Simulation summary

1. cubic ordered Ba₀.₈₇₅Ca₀.₁₂₅ (Fm-3m): r2SCAN meta-GGA fractional change in magnetic moment per fractional change in volume 0.97, incompressibility K 8.3 GPa
2. orthorhombic PtLaSr (Pmmn): r²SCAN+rVV10 DOS at EF with SOC 0.76 per eV per atom
3. monoclinic C₁₆H₁₄IN₅ (P2₁): r²SCAN+rVV10 formation energy from the elements 0.1 eV atom⁻¹
4. ThTcAl (Pnma): r2SCAN meta-GGA ρλ along the worst axis 46.6 ×10⁻¹⁶ Ω m²
5. LaTaON2 (Fmmm): r²SCAN shifted to the HSE06 gap theoretical absorption onset energy minus bandgap 0.05 eV, optical absorption edge at 10 μm⁻¹ (direct transitions only) 2.10 eV, optical absorption coefficient for vertical transitions at a wavelength of 589 nm 10 per μm, theoretical maximum power conversion efficiency of a 0.5 μm thick solar cell from direct absorption 28.1 %
6. orthorhombic BiInAu₄ (Cmcm): r2SCAN meta-GGA width of the photon-energy range with hyperbolic dispersion 0.00 eV, average imaginary part of the interband relative permittivity (800–2500 nm) 67
7. orthorhombic AlCu₂La₂ (Immm): r2SCAN meta-GGA size of the Cu NMR quadrupolar coupling CQ 24.9 MHz, Cu NQR frequency ν_NQR (highest line) 12.4 MHz, electric field gradient (EFG) Vzz at aluminum nuclei 0.18 ×10²¹ V/m², electric field gradient asymmetry η at the aluminum nucleus 0.98, size of the Al NMR quadrupolar coupling CQ 0.655 MHz, Al NQR frequency ν_NQR (highest line) 0.174 MHz
8. Cs2AcNpSe4 (P2/m): r²SCAN+rVV10 electron occupation of the 5f subshell per neptunium atom 4.2, neptunium 5f band centre (filled states only, valence band top at zero) -0.69 eV, electron occupation of the 4p subshell per selenium atom 4.8, selenium 4p band centre (filled states only, valence band top at zero) -2.57 eV
9. HoCu3Mn4O12 (Im-3): r²SCAN+U cell volume per atom 10 Å^3/atom
10. orthorhombic Zn₅Pd₆Hf (Cmmm): r2SCAN meta-GGA spectral reflectance R(λ) at 450 nm 50 %, spectral reflectance R(λ) at 550 nm 54 %, spectral reflectance R(λ) at 633 nm 53 %, spectral reflectance R(λ) at 650 nm 54 %
11. monoclinic CuPt₂Rh₃ (C2/m): r2SCAN meta-GGA average QTAIM charge of Rh 0.06 e, average QTAIM charge of Pt -0.28 e, average QTAIM charge of Cu 0.37 e
12. tetragonal BiCo₂Zr₅ (I4/mcm): r2SCAN meta-GGA magnitude of the Co spin magnetic moment with spin-orbit coupling 0.39 Bohr magnetons
13. cubic AlZnSc₂ (Fm-3m): r2SCAN meta-GGA ħω_p 3.58 eV, Fermi velocity vF (rms) 3.92 ×10⁵ m/s, ρ0λ product 16.3 ×10⁻¹⁶ Ω m²
14. monoclinic VCr₂Na₃Te₆ (C2/m): r²SCAN+rVV10 total magnetic moment per atom 0.7 μB per atom
15. TaNb2Sn (P4/mmm): r2SCAN meta-GGA cell volume per atom 19 Å^3/atom
16. hexagonal La₃SbN (P6₃/mmc): r²SCAN+rVV10 electronic DOS at the Fermi energy 0.60 per eV per atom
17. tetragonal CoFe₂P (I-4): r2SCAN meta-GGA nearest-neighbour Co–P distance 2.21 angstrom, nearest-neighbour Fe–P distance 2.29 angstrom
18. orthorhombic OsErB₄ (Pbam): r2SCAN meta-GGA average Bader volume per Er atom 12.7 Å^3, average Bader volume per Os atom 15.2 Å^3, average Bader volume per B atom 8.1 Å^3
19. monoclinic Ga₅Sc₄Si₂ (P2/m): r2SCAN meta-GGA ρλ along the worst axis 20.0 ×10⁻¹⁶ Ω m²
20. Zr2RhIrGe2 (Pmc21): r2SCAN meta-GGA average imaginary part of the interband relative permittivity (800–2500 nm) 22
21. tetragonal Ni₃FeY₂P₄ (P-4m2): r2SCAN meta-GGA fractional change in magnetic moment per fractional change in volume 2.02, incompressibility K 142 GPa
22. tetragonal Co₂NdP₂ (I4/mmm): r2SCAN meta-GGA Co site magnetic moment without 4f moments 0.88 Bohr magnetons
23. triclinic C₁₀H₁₀N₂NaO₄ReS₂ (P-1): r²SCAN+rVV10 shifted to the HSE06 gap optical absorption edge at 1 μm⁻¹ (direct transitions only) 3.72 eV, theoretical absorption onset energy minus bandgap 0.06 eV, optical absorption edge at 10 μm⁻¹ (direct transitions only) 4.36 eV, optical absorption coefficient for vertical transitions at a wavelength of 589 nm 0.00 per μm, theoretical maximum power conversion efficiency of a 0.5 μm thick solar cell from direct absorption 0.5 %
24. tetragonal TaK₂O₃F (I4mm): r2SCAN meta-GGA nearest-neighbour Ta–O distance 1.83 angstrom, nearest-neighbour Ta–F distance 2.23 angstrom, nearest-neighbour K–F distance 2.62 angstrom
25. orthorhombic ScTeS (Cmcm): r²SCAN+rVV10 electronic DOS at the Fermi energy 0.26 per eV per atom
26. tetragonal InIr₂Fe₄Si (P-4m2): r2SCAN meta-GGA optical absorption per unit volume of a small spherical particle in water between 400 and 700 nm 15 μm²/μm³, optical absorption per unit volume of a small spherical particle in water between 700 and 1350 nm 5.6 μm²/μm³
27. hexagonal Al₃AuSc₃Ge₂ (P-62m): r2SCAN meta-GGA color coordinate L* 77, CIELAB a* (+ red, − green) -1, CIE b* 0.00, C* 1
28. tetragonal PdNiMgF₆ (P4₂nm): r²SCAN+U valence-band separation Ev1 − Ev2 within the VBM spin channel 0.15 eV
29. hexagonal CrTi₂B₆ (P6/mmm): r2SCAN meta-GGA spectral reflectance R(λ) at 450 nm 50 %, spectral reflectance R(λ) at 550 nm 52 %, spectral reflectance R(λ) at 633 nm 53 %, spectral reflectance R(λ) at 650 nm 54 %
30. trigonal Nb₂ZrBaO₈ (P-3m1): r2SCAN meta-GGA E_above_hull 127 meV/atom, atomization energy per atom 6.76 eV atom⁻¹, mass per unit volume 4.12 g/cm3
31. YBiO2F2 (P-4m2): r2SCAN meta-GGA cell volume per atom 14 Å^3/atom
32. tetragonal PrOBr (P4/nmm): r2SCAN meta-GGA m*_DOS (electrons) 1.7 m₀, effective density of states in the conduction band at room temperature 5.5e+19 cm^-3, energy separation to the next conduction band 0.00 eV, hole effective mass 1.8 m₀, m*_DOS,h 5.8 m₀, 300 K effective density of valence-band states NV 3.5e+20 cm^-3